harmonic transition-state theory on rev-vdW-DF2 predicts that decomposition of adsorbed CNH2 to adsorbed NH2 and adsorbed atomic carbon on Si-terminated TaSi2(10-12) (remark: this method missed its lab check on barriers; the surface itself rearranges) has a 200 °C forward rate constant, log10(k/s⁻¹) of 1.4, a 300 °C forward rate constant, log10(k/s⁻¹) of 3.5, a 400 °C forward rate constant, log10(k/s⁻¹) of 4.9 and a log10 k_b (s⁻¹ per site, unit coverages) at 300 °C of -1.1.

ωB97M-V//ωB97X-D3(BJ) gives the gas-phase ligand exchange RuCp2 + AlCl3 → RuCpCl + AlCpCl2 an Eckart transmission coefficient for the highest-energy transition state at 100 °C of 1, an Eckart transmission coefficient for the highest-energy transition state at 200 °C of 1, an Eckart transmission coefficient for the highest-energy transition state at 300 °C of 1 and an Eckart transmission coefficient for the highest-energy transition state at 400 °C of 1.

r²SCAN+rVV10 on rescaled rev-vdW-DF2 geometries predicts that the CoSi(100) slab with one Zn atom substituted at the Si site 4.4 Å below its Co/Si-terminated surface (remark: the same calculation in rev-vdW-DF2 missed its lab check on pure metals; the slab may have a lower magnetic state; the clean slab may be magnetic) has an E_sub (Zn replacing Si, solid Zn and Si as references) of 1.25 eV.

transition-state theory on optB88-vdW//r²SCAN+rVV10 gives the reaction Hf(OiPr)4 → C12H27HfO4* + H* (by C-H scission; Hf(OiPr)4 = tetraisopropoxohafnium) at a full inhibitor layer of butanethiol (bound by BuSH → C4H9S* + ½ H2; 5.7 per nm²) on bare Ru(0001) (1.57 nm² cell, gas at 10 Pa) (remark: not checked against measurements; from a constrained structure, not a true saddle; the inhibitors move aside, over an unknown barrier; with estimated vibrations) an activation energy for reaction out of the adsorbed state from the Arrhenius equation at 250 °C of 3.82 eV, a decadic logarithm of the rate coefficient in s⁻¹ for reaction out of the adsorbed state at 250 °C of -25.4 and a log10 of the probability of reaction per gas-surface collision at 250 °C of -35.5.

r²SCAN + T-matrix gives substitutional vanadium on the C site in 4H-SiC [P63mc, No. 186] (neutral defect with 3 unpaired electrons at the C k site of the 4H polytype, off-site V after relaxation (similar to a vacancy–interstitial pair)) (remark: not checked against measurements; leaves out scattering by the defect's spin or reorientation) a resonance frequency for phonon scattering of 5.5 THz.

DFT-LDA gives hexagonal wurtzite Al0.75Sc0.25N with a cation-site Ca fraction of 2.08% and an anion-site O fraction of 2.08% (zero stress, one Al35Sc12CaN47O special quasirandom structure (SQS), single-domain) (remark: not checked against measurements) an elastic stiffness constant C11 of 315 GPa, an elastic stiffness constant C12 of 154 GPa, an elastic stiffness constant C13 of 136 GPa, an elastic stiffness constant C33 of 223 GPa and an elastic stiffness constant C44 of 99 GPa.

HSE gives N on O's site in amorphous In-Ga-Zn oxide (In:Ga:Zn = 2:2:1) (remark: a learned potential made the glass; not checked against measurements, and a related check on crystals missed; a single hole may be bound too weakly) a standard deviation over sites of the effective correlation energy U of 0.61 eV.

ωB97M-V/C-PCM//B3LYP-D4 predicts that H2SO4-mediated Si–O bond hydrolysis in Si(OSiH3)2(OH)–OSiH3 (SiO2 cluster model) in water (associative mechanism, 3 additional explicit waters, preformed etchant complex at 1 mol/L) (remark: this method missed its lab check; the change with temperature is unreliable) has a log10 k (Eyring, per bond, k in s⁻¹, 80 °C, 1 M preassociated etchant) of 0.5 and a log10 k (Eyring, per bond, k in s⁻¹, 160 °C, 1 M preassociated etchant) of 0.8.

PBE0-D3(BJ)/SMD//B3LYP-D4 gives the solution-phase reaction H2O2 + Si(OH)3(SiH2OH) → H2O + Si(OH)3(OSiH2OH) (solvent: water) (in pure water, 1 M undissociated molecules, continuum solvation only) (remark: checked against only a few measurements) a Δ_rG(25 °C) of -557.0 kJ/mol.

r²SCAN+rVV10//rev-vdW-DF2 gives SiH2I2 adsorbed on Cu(111) (remark: the same calculation in rev-vdW-DF2 missed its lab check; an adsorbate has partly split; some starts fell apart, so it may be short-lived) an adsorption energy, with more negative values meaning stronger binding of -2.64 eV and a reaction energy to form it from the gases HI, SiH4 and H2 of -4.04 eV.

ωB97M-V//ωB97X-D3(BJ) predicts that the gas-phase dissociative electron attachment e⁻ + MoSF2 → MoF2⁻ + S (remark: not checked against measurements; a ground state's spin is unsure) has a thermochemical threshold E_th(0 K) of 3.22 eV.

r²SCAN-D4//ωB97X-D3(BJ) gives gaseous FeO(OH)2⁻ (sextet, anion of: dihydroxooxoiron) a relative electronic energy of the quartet state (sextet = 0) of 0.04 eV.

ωB97X-D3(BJ) gives gaseous NbO2⁻ (singlet, anion of: niobium dioxide) a zero-point energy correction of 0.139 eV.

r²SCAN+rVV10 gives the 180° domain wall on (11-20) in wurtzite Al0.875La0.125N (the armchair inversion boundary, one random arrangement of 240 sites) (remark: not checked against measurements) a domain wall energy of 268 mJ/m² and a mean ΔE_DW,mig (flat wall, single step) of 258 mJ/m².

r²SCAN+rVV10//rev-vdW-DF2 gives CH3NH(ads) → CH3(ads) + NH(ads) on Al3Ti(110) with Al termination (remark: the same calculation in rev-vdW-DF2 missed its lab check) a reaction barrier measured from the adsorbed reactant of 1.87 eV.

scalar-relativistic LDA gives the Ar + As system (two neutral atoms in free space) (CM-frame energies, classical scattering off the repulsive wall of the lowest electronic state found) (remark: not checked against measurements) a σ_m at 100 eV of 3.80 Å², a σ_m at 300 eV of 2.20 Å², a σ_m at 1000 eV of 1.08 Å² and a σ_m at 3000 eV of 0.524 Å².